First-principles data

| Crystal | Symmetry | System | Theory | Result |
|---|---|---|---|---|
| rhombohedral AlSiP | R3m | - | r2SCAN + SOC | Seebeck coefficient S (undoped, DOS scattering, 600 K) 105 μV/K; Seebeck coefficient S (undoped, DOS scattering, 900 K) 23 μV/K |
| orthorhombic MoNi2Ir | Pnma | Mössbauer hyperfine parameters of 193Ir | r2SCAN | electric quadrupole splitting at the iridium nucleus -0.90 mm/s; EFG Vzz (Ir) -5.41 ×10²¹ V/m²; Ir-site field-gradient asymmetry parameter 0.69 |
| hexagonal Sr3(BO3)As | P63/mmc | electron carriers | HSE06 + SOC | Seebeck coefficient at 300 K and a carrier concentration of 1e+21 cm⁻³ -45 μV/K |
| Co3ZnIn2 | P4/mmm | - | r2SCAN + SOC | anisotropy constant K 0.88 MJ/m³; MCA energy 0.16 meV per magnetic atom |